Simulation summary

r2SCAN meta-GGA predicts that monoclinic Ni3Sn2Sb2(010) (Cm) (6.0 Å thick film) has a mean distance to the closest neighbouring atom of 2.528 Å, a z_max − z_min of the slab's atomic positions of 4.541 Å and a shortest interatomic distance d_min of 2.473 Å.
HSE06 hybrid DFT predicts that orthorhombic La3FeC3(010) (Cmcm) (10.6 Å thick film) (remark: doubtful) has a work function Φ of 2.30 eV.
vdW-DF3-opt2 predicts that a neutral As vacancy (site 2 of 3) in Ga8P3As5 (P2) (32-atom cell) has a theoretical largest Eg near the Fermi energy of 0.384 eV and a theoretical highest occupied to lowest unoccupied eigenvalue gap of 0.000 eV.
rev-vdW-DF2 gives a neutral Vac_C center in hexagonal Hf2CSb (P6_3/mmc) (32-atom cell, μi = μi(pure element)) (remark: doubtful: it includes the strain energy of another functional's geometry) a formation energy E_f of 3.18 eV.
r2SCAN meta-GGA gives rhombohedral Si2GeSn (R-3m) a cell length a of 4.090 Å and a length of lattice vector c of 40.21 Å.
PET-OMat-S (machine-learned potential) predicts that a Si_Al center in cubic Sc6Al2CO (Fm-3m) (1 of 8 replaced) has a ΔE_sub of -0.23 eV.
HSE12 predicts that tetragonal Li2HgSiSe4(100) (I-42m) (11.4 Å thick film) has an electron affinity of 3.43 eV.
PET-OMAD-S (machine-learned potential) gives monoclinic Pd2Au2Ag3 (C2/m) a formation energy of -0.07 eV/atom.
MACE-MPA-0 (machine-learned potential) predicts that ScIn2GaAl3N7 (Cm) has an arithmetic mean of the Voigt and Reuss shear moduli of 70.66 GPa, an aggregate Young's modulus Y (VRH) of 183.6 GPa, a maximum zone-centre phonon frequency ω_max of the modelled cell of 727.2 cm^-1, an energy relative to the composition-weighted average of ScGa3Al3N7 and ScIn3Al3N7 in their Cm forms of 1.876 meV/atom, a Poisson's ratio (Voigt–Reuss–Hill average) of 0.299 and a vL (polycrystal) of 7.089 km/s.
HSE06 hybrid DFT gives a Br_Se center in monoclinic FeTeSe (P2/m) (1 of 8 replaced) a total spin magnetic moment of the cell of 1 μB and a highest spin moment of any atom of 0.485 μB.
TASK predicts that a Rh_Ge center in lithium niobate-type zinc metagermanate (with 25% rhodium) has a total spin magnetic moment of the cell of 0.999 μB and a highest spin moment of any atom of 0.560 μB.
r2SCAN meta-GGA predicts that a neutral Vac_Fe center in trigonal Ba3SrFe2O9 (P-3m1) (supercell size: 45 atoms) (remark: not the ground state; doubtful: the result may have an error that comes from the set-up or the analysis) has a mean radial shift ⟨Δr⟩ of the defect's first neighbours (negative if inward) of -0.012 Å.